Ca3Se2S (Pm)
functional: DFT-HSE06
calculated E_g (direct): 3.384 eV

LaHgSbS (R-3m), -3.6% biaxial strain in the (0001) plane
functional: PET-OMat-S+D3(BJ) (machine-learned potential)
E_strain: 27.95 meV per atom
average of the two in-plane principal stresses (tension taken as positive): -4.504 GPa